HSE06 hybrid DFT predicts that CrAuTeSe [R3m] has a formation enthalpy of -0.46 eV atom⁻¹.
r2SCAN meta-GGA gives Al2Au3La [P6/mmm] a formation enthalpy of -0.65 eV atom⁻¹.
r2SCAN+rVV10 gives Bi2Br3Cl3 [P-31m] a formation enthalpy of -1.00 eV atom⁻¹.
r2SCAN meta-GGA predicts that Nb9Ca3Ba5O27 [Cm] has a formation enthalpy of -3.06 eV atom⁻¹.